* Ca-Ti-In-Ga compound CaTi2In3Ga (space group Fmm2): PET-OMat-S (machine-learned potential) bulk modulus 65 GPa
* francium potassium fluoride (FrK2F3) (space group P-3m1): PET-MAD-S 1.6 (machine-learned potential) bulk modulus 30 GPa
* Mg2GeSi2O8 (space group C2/m): MACE-MPA-0 (machine-learned potential) bulk modulus 116 GPa
* Nb-Ni-Pt compound Nb8NiPt3 (space group C2/m): GGA-PBEsol bulk modulus 219 GPa
* La-Ag-Zn compound LaAg2Zn (space group R-3m): PET-OMAD-S (machine-learned potential) bulk modulus 64 GPa
* hafnium zirconium nitride (Hf3Zr2N4) (space group C2/m): PET-OMAD-S (machine-learned potential) bulk modulus 211 GPa
* Na6AsBi (space group P-6m2): PET-MAD-S 1.6 (machine-learned potential) bulk modulus 20 GPa
* YScVAsO8 (space group I-4m2): GGA-PBEsol bulk modulus 143 GPa
* zinc cadmium oxide (ZnCdO2) (space group Cm): CHGNet 0.3.0 (machine-learned potential) bulk modulus 103 GPa
* palladium platinum nickel germanide (PdPt2NiGe2) (space group P3m1): GGA-PBEsol bulk modulus 174 GPa
* BiLa4AsSe2 (space group P2/m): HSE bulk modulus 66 GPa
* calcium ruthenium nickel silicide (CaRuNiSi2) (space group I-4m2): GGA-PBEsol bulk modulus 128 GPa